Simulation summary

Formula	Symmetry	Case	Method	Remark	Result
H2O adsorbed on the Ru(0001) surface precovered with 9.8 × 10^14 CO/cm²	-	surface cell area 1.02 nm²	r2SCAN+rVV10//rev-vdW-DF2	the same calculation in rev-vdW-DF2 missed its lab check on clean surfaces	energy of adsorption (negative = exothermic) -1.25 eV; change in E_ads with respect to the pristine surface (positive = less strongly bound) -0.50 eV
m-HfO2(-111) fluorinated to 18.3 F per nm²	-	ligand transfer F* + Zn(CH3)2 → CH3* + ZnF(CH3), which hands CH3 to a top Hf atom (originally bonded to 5 F and 3 O), 1.31 nm² surface cell	RPBE//r2SCAN+rVV10	r2SCAN+rVV10 missed its lab check on barriers; a lower path may exist; the starting site has a lower form; the surface is metastable, as it has a lower form	intrinsic barrier from the adsorbed state 1.08 eV; transition-state energy relative to the separated reactants 1.43 eV; reverse barrier height referenced to the adsorbed products 1.86 eV; overall energy barrier, desorption included (largest energy rise from any state to any later state) 1.76 eV
Ag3Sb	Pmmn	DFT-r2SCAN optimised structure, a0 < c0 < b0	PBEsol + Boltzmann transport with a constant mean free path	the same calculation in r2SCAN missed its lab check; a component's sign depends on the scattering that is assumed	low-field ordinary Hall constant at 295 K for a field applied along the a direction (positive if hole-like) -6.31 ×10⁻¹⁰ m³/C; ordinary low-field Hall coefficient RH for B ∥ b at 295 K (negative for electrons) 0.015 ×10⁻¹⁰ m³/C; low-field ordinary Hall coefficient RH at 295 K for B ∥ c -0.230 ×10⁻¹⁰ m³/C; direction-averaged ordinary low-field Hall coefficient RH at 295 K (negative for electrons) -2.17 ×10⁻¹⁰ m³/C
Ga-Zn-O in the amorphous phase (Ga:Zn at. ratio 1:5)	-	Zn atom (bonded to 4 O; 3.74 Å from the defect) at an O vacancy (charge +2; the missing O was bonded to 4 Zn; nearest metals Zn at 2.4 Å, Zn at 2.5 Å, Zn at 2.5 Å, Zn at 2.7 Å and Zn at 3.6 Å)	HSE06 on r2SCAN geometries	such values missed their lab check; a learned potential made the glass	⁶⁷Zn quadrupolar coupling constant C_Q -24.6 MHz
single strontium atom on free-standing graphene with a four-atom vacancy centred on one C with its three neighbours, its 6 edge atoms each bonded to one H	-	as-landed position, N_sheet = 74 with PBC	r2SCAN+rVV10	-	work function of the face carrying the atom 3.40 eV
Ta(NH)Br2_ads → Ta(HBr)NBr_ads on TaN(10-11) (ε phase, N surface termination)	-	-	r2SCAN+rVV10//rev-vdW-DF2	the same calculation in rev-vdW-DF2 missed its lab check; only an estimate, as no saddle converged	intrinsic activation energy of the surface step, from the adsorbed reactant 2.67 eV
two-atom system of uncharged Mn and Pb in free space	-	most stable electronic state found, E = 0 for the dissociated atoms	scalar-relativistic r2SCAN	not checked against measurements	interatomic potential energy U(r) at r = 0.35 Å 7427.9 eV; interatomic potential energy U(r) at r = 0.4 Å 5068.1 eV; interatomic potential energy U(r) at r = 0.45 Å 3584.2 eV; interatomic potential energy U(r) at r = 0.5 Å 2601.6 eV; interatomic potential energy U(r) at r = 0.6 Å 1412.3 eV; interatomic potential energy U(r) at r = 0.7 Å 793.5 eV
GaN	-	substitutional mercury impurity at the gallium site, lowest formation energy configuration for each q	HSE06 hybrid DFT	not checked against measurements	(+1/0) donor level above the valence band 0.22 eV; pressure coefficient of the (+1/0) transition level relative to the valence band maximum -4 meV/GPa; pressure derivative of the (+1/0) level depth below the conduction-band minimum 42 meV/GPa